DFT results

crystal	space group	theory	result	observed
Ti3NbFe	C2/m	r2SCAN meta-GGA	elastic constant (C11) 209 GPa; elastic constant (C12) 88.5 GPa; elastic constant (C13) 99.5 GPa; elastic constant (C22) 191 GPa; elastic constant (C23) 90.1 GPa; elastic constant (C33) 180 GPa	-
AgGaAl4	P2/c	r2SCAN meta-GGA	electrons per atom (filled shells, Ag 4d) 9.7; band centre from the Fermi level (filled shells, Ag 4d) -6.03 eV; electrons per atom (filled shells, Ga 4s) 1.2; band centre from the Fermi level (filled shells, Ga 4s) -5.76 eV; electrons per atom (filled shells, Ga 4p) 2.1; band centre from the Fermi level (filled shells, Ga 4p) -4.59 eV	-
AgPdSn2F11	C2/m	r2SCAN meta-GGA	density 4.88 g/cm³	-
La2RhAs2	P63/mmc	r2SCAN+rVV10	interband ε2 (0.5 eV) 10; interband ε2 (0.75 eV) 21; interband ε2 (1 eV) 21; interband ε2 (1.25 eV) 15; interband ε2 (1.5 eV) 16; interband ε2 (2 eV) 10	-
Co20Al3B6	Fm-3m	r2SCAN meta-GGA	magnetic moment 0.8 μB/atom	saturation moment per atom 0.41 μB (Cr23C6 type)
BaAu2In	Pnma	r2SCAN meta-GGA	permittivity at 633 nm (ε1) -4.5; permittivity at 633 nm (ε2) 14	-
kaliochalcite (KCu2H3S2O10)	-	r2SCAN+U	mean spins with what they induce (Cu) 1 μB	-
C4H4N2O3	P21/c	r2SCAN+rVV10	electrons per atom (filled shells, N 2p) 3.9; band centre from the valence band top (filled shells, N 2p) -5.92 eV	-
Zr2Ti2SbAs	I4mm	r2SCAN meta-GGA	states at Fermi level with spin-orbit coupling 0.52 per eV per atom	-
KBaFe2Br8	P1	r2SCAN+U+rVV10	effective density of valence states at 300 K 5.2e+20 per cm³; distance to the next valence band of its spin 0.69 eV; distance to the valence top of the other spin 0.57 eV	-
Y2Rh3AuGe4	P-4m2	r2SCAN meta-GGA	electrons per atom (filled shells, Ge 4s) 1.4; band centre from the Fermi level (filled shells, Ge 4s) -9.38 eV; electrons per atom (filled shells, Ge 4p) 2.9; band centre from the Fermi level (filled shells, Ge 4p) -3.67 eV	-
Li3MnF5	P-1	r2SCAN+U	electron effective mass 0.80 m_e	-